{"formula": "Sc4GaAs", "sg": "I422", "xc": "DFT (r2SCAN)", "formation energy from the elements [eV per atom]": -0.71}
{"formula": "Cd3Zn3(BO3)4", "sg": "R3", "xc": "r²SCANh", "formation energy from the elements [eV per atom]": -2.01}
{"formula": "Sc6ZrAs3", "sg": "P63mc", "xc": "DFT (PBE)", "formation energy from the elements [eV per atom]": -0.88}
{"formula": "ThCCl", "sg": "C2/m", "xc": "r²SCAN+rVV10", "formation energy from the elements [eV per atom]": -1.49}